First-principles data

Li2CuPuCl8 in P-1, No. 2 by r2SCAN+rVV10 shifted to the HSE06 gap => refractive index at 589 nm (at 45° from a) 1.89, refractive index at 589 nm (at 37° from c) 2.08, refractive index at 589 nm (at 41° from b) 2.18